r2SCAN predicts that Mg8Pt2Ag [Imm2] has a hyperbolic bandwidth of 0.00 eV and a mean imaginary dielectric constant ε₂ due to interband transitions at wavelengths of 800 to 2500 nm of 40.
HSE06 predicts that GeSe₆Si₂ [C2/c] has a calculated lowest direct bandgap of 2.08 eV and a calculated band gap in the presence of spin-orbit coupling of 2.09 eV.